Calculated properties

## bare m-HfO2(-111) surface, N atom (in C2H6N; bonded to 2 C, and to Hf of the surface; N-C 1.47 Å, N-surface Hf 2.14 Å) of the adsorbed product of the step Hf(NMe2)3* → Hf(NMe2)2* + NMe2* (earlier: Hf(NMe2)4 dissociates at its bond to NMe2), surface concentration Γ = 0.76 nm⁻²
r²SCAN+rVV10 results
remark: the product may have lower forms
Δz above the uppermost heavy atom of the adsorbate-free surface: 0.5 Å

## a 5-atom Nb cluster on Si(111), with one CH3 on each top Si atom, lowest flat-lying form
r²SCAN+rVV10 results
remark: may include a change of the surface itself; the flat form isn't level
shortest intracluster Nb–Nb distance: 2.17 Å
distance to the nearest surface H atom: 2.18 Å
Bader charge transfer from the cluster to the support (positive when the cluster loses electrons): 0.42 e
m_s of the cluster (Hirshfeld, net): 1.1 μ_B
cluster adhesion energy referenced to the unrelaxed gas-phase cluster in its supported shape (positive means bound): 1.20 eV

## 4H-silicon carbide, Si-on-C antisite defect paired with an O interstitial, at a hexagonal (h) C lattice site, total spin moment 0 μB in the +2 charge state and 1 μB in the +1 charge state, a metastable rather than ground state in the +1 charge state
r²SCAN results
remark: one charge is never the lowest (negative U); such energies were too low in their lab check
vertical PL energy, conduction band electron captured by the defect at q = +2: 0.53 eV
vertical photoionisation energy for electron release from charge state +1: 2.56 eV
E_abs for hole photoemission to the valence band from q = +2 (vertical): 2.08 eV

## the reaction Ni(CH2CHCH2)2(g) + 12 H2O2(g) → Ni(s) + 6 CO2(g) + 5 H2(g) + 12 H2O(g)
CCSD(T) with measured sublimation enthalpies results
heat of reaction at 298 K (ΔH): -39.48 eV